Calculated properties

r2SCAN predicts that a sulfur–hydrogen defect pair (S_P–Hᵢ) in ZB InP (charge 0, atom: P with 4 In at 2.53 to 2.57 Å, 3.1 Å from the defect) has a Bader charge of P (ground state) of -0.81 e and a change in the Bader charge of P (from the perfect crystal) of 0.01 e.